First-principles data

Calculations on the aqueous cleavage of the Si-N bond of Si(OH)2-NH in the ring Si(OH)2NH(SiH2NH)3 (a cluster model of silicon nitride) by OH⁻ (3 further explicit waters, etchant at 1 mol/L, associative path) with PBE0-D3(BJ)/SMD//B3LYP-D4 (remark: this method missed its lab check) yield a Gibbs energy of the reactant complex relative to the separated reactants (25 °C) of -10.5 kJ/mol, a Gibbs energy of the first transition state relative to the separated reactants (Si-O forms and H transfer, 25 °C) of 50.7 kJ/mol, a Gibbs energy of the first intermediate relative to the separated reactants (adduct, 25 °C) of 14.6 kJ/mol, a Gibbs energy of the second intermediate relative to the separated reactants (adduct, 25 °C) of 62.2 kJ/mol and a Gibbs energy of the product complex relative to the separated reactants (25 °C) of -30.2 kJ/mol.
Calculations on the wet-etch step in which H3PO4 in water breaks the In-N bond of the InN cluster model InCl2(H2O)-NH2 (3 further explicit waters, etchant at 1 mol/L, a path on which the metal first binds the new group) with LC-ωPBE-D3(BJ)/SMD//B3LYP-D4 (remark: this method missed its lab check; includes the metal's uptake of water; the metal may hold too few waters) yield a Gibbs energy of the reactant complex relative to the separated reactants (25 °C) of -31.5 kJ/mol, a Gibbs energy of the first transition state relative to the separated reactants (In-O forms, 25 °C) of -6.0 kJ/mol, a Gibbs energy of the intermediate relative to the separated reactants (with the bond whole and a new group other than water on the metal, 25 °C) of -49.5 kJ/mol, a Gibbs energy of the second transition state relative to the separated reactants (In-N breaks, 25 °C) of 19.2 kJ/mol and a Gibbs energy of the product complex relative to the separated reactants (25 °C) of -45.0 kJ/mol.
With PBE0-D3(BJ)/SMD//B3LYP-D4, we obtain for the aqueous oxidation of the Ge-Si bond of Ge(GeH3)(SiH3)(OH)-SiH3 (a cluster model of SiGe) by HO2⁻ (3 further explicit waters, etchant at 1 mol/L, multistep oxidation) (remark: this method missed its lab check) a Gibbs energy of the reactant complex relative to the separated reactants (25 °C) of 4.3 kJ/mol, a Gibbs energy of the first transition state relative to the separated reactants (Si-O forms, 25 °C) of 24.3 kJ/mol, a Gibbs energy of the first intermediate relative to the separated reactants (with the bond whole, 25 °C) of 7.1 kJ/mol, a Gibbs energy of the second transition state relative to the separated reactants (Ge-Si breaks, 25 °C) of 32.6 kJ/mol, a Gibbs energy of the second intermediate relative to the separated reactants (with the bond broken and nothing in its place, 25 °C) of 0.5 kJ/mol and a Gibbs energy of the third transition state relative to the separated reactants (Ge-O forms and O-O breaks, 25 °C) of 39.5 kJ/mol.
Calculations on the aqueous cleavage of the Si-O bond of SiF3-OSiH3 (a cluster model of SiO2) by H3PO4 (3 further explicit waters, etchant at 1 mol/L, associative path) with r2SCAN-D4/SMD//B3LYP-D4 (remark: this method missed its lab check) yield a Gibbs energy of the reactant complex relative to the separated reactants (25 °C) of 21.7 kJ/mol, a Gibbs energy of the first intermediate relative to the separated reactants (adduct, 25 °C) of 8.8 kJ/mol, a Gibbs energy of the second transition state relative to the separated reactants (Si-O forms, 25 °C) of 21.3 kJ/mol, a Gibbs energy of the second intermediate relative to the separated reactants (adduct, 25 °C) of 9.3 kJ/mol, a Gibbs energy of the third intermediate relative to the separated reactants (adduct, 25 °C) of 17.1 kJ/mol and a Gibbs energy of the fourth transition state relative to the separated reactants (Si-O breaks and H transfer, 25 °C) of 42.1 kJ/mol.
With LC-ωPBE-D3(BJ)/SMD//B3LYP-D4, we obtain for water-induced Si-C bond scission in the Si(OH)3-CH2SiH3 cluster model of SiC or SiCO in aqueous solution (no further explicit waters, etchant at 1 mol/L, direct path with no adduct) (remark: this method missed its lab check) a Gibbs energy of the reactant complex relative to the separated reactants (25 °C) of 9.8 kJ/mol, a Gibbs energy of the transition state relative to the separated reactants (Si-O forms, Si-C breaks and H transfer, 25 °C) of 205.7 kJ/mol and a Gibbs energy of the product complex relative to the separated reactants (25 °C) of -61.7 kJ/mol.
Calculations on the aqueous cleavage of the In-O bond of In(OH)2(H2O)-OZn(OH)(H2O)2 (a cluster model of an oxide of In, Ga, Zn or Sn, such as IGZO or ITO) by water (3 further explicit waters, in pure water, hydrolysis) with LC-ωPBE-D3(BJ)/SMD//B3LYP-D4 (remark: this method missed its lab check; includes the metal's uptake of water; the metal may hold too few waters; forms with a further bridge, which can be much lower, were left out) yield a Gibbs energy of the reactant complex relative to the separated reactants (25 °C) of -8.9 kJ/mol, a Gibbs energy of the transition state relative to the separated reactants (In-O breaks, 25 °C) of 30.9 kJ/mol and a Gibbs energy of the product complex relative to the separated reactants (25 °C) of 9.2 kJ/mol.
With ωB97M-V/SMD//B3LYP-D4, we obtain for the cleavage of the Si–Si bond in the Si cluster model SiH(SiH3)(OH)-SiH3 by HF in water (3 further explicit waters, etchant at 1 mol/L, associative path) (remark: this method missed its lab check) a Gibbs energy of the reactant complex relative to the separated reactants (25 °C) of 21.7 kJ/mol, a Gibbs energy of the intermediate relative to the separated reactants (adduct, 25 °C) of 59.1 kJ/mol, a Gibbs energy of the second transition state relative to the separated reactants (Si-Si breaks and 2 H transfers, 25 °C) of 84.7 kJ/mol and a Gibbs energy of the product complex relative to the separated reactants (25 °C) of -96.4 kJ/mol.
Calculations on the aqueous cleavage of the Si-O bond of Si(OH)2F-OH by HF2⁻ (3 further explicit waters, etchant at 1 mol/L, associative path) with r2SCAN-D4/SMD//B3LYP-D4 (remark: this method missed its lab check) yield a Gibbs energy of the reactant complex relative to the separated reactants (25 °C) of -7.3 kJ/mol, a Gibbs energy of the first transition state relative to the separated reactants (Si-F forms and H transfer, 25 °C) of 20.3 kJ/mol, a Gibbs energy of the first intermediate relative to the separated reactants (adduct, 25 °C) of -1.1 kJ/mol, a Gibbs energy of the second transition state relative to the separated reactants (2 H transfers, 25 °C) of 12.9 kJ/mol, a Gibbs energy of the second intermediate relative to the separated reactants (adduct, 25 °C) of 10.3 kJ/mol and a Gibbs energy of the third transition state relative to the separated reactants (Si-O breaks, 25 °C) of 18.3 kJ/mol.